Calculated properties

[transition-state theory on HSE06-D3(BJ)//r2SCAN+rVV10 with a CCSD(T) cluster correction] α-cristobalite SiO2(101) with 4.9 NH2 per nm², etch step (*O)SiF3 + H2O(g) → *OH + SiF3(OH)(g) (H2O breaking the last Si-O back bond; once the site has reacted with 2 HF), simulation box with 1.63 nm² in-plane area (remark: r2SCAN+rVV10 missed its lab check on barriers; the surface is metastable, as it has a lower form): log10 of the rate of passage through the TS in s⁻¹ per free site from the gas-phase reactant at 1 Torr and 25 °C = -14.2, log10 of the rate of passage through the TS in s⁻¹ per free site from the gas-phase reactant at 1 Torr and 250 °C = -7.6, log10 of the rate of passage through the TS in s⁻¹ per free site from the gas-phase reactant at 1 Torr and 600 °C = -4.0, log10 k (k in s⁻¹, reaction from the adsorbed state, 25 °C) = -8.7, log10 k (k in s⁻¹, reaction from the adsorbed state, 250 °C) = 0.6, log10 k (k in s⁻¹, reaction from the adsorbed state, 600 °C) = 5.5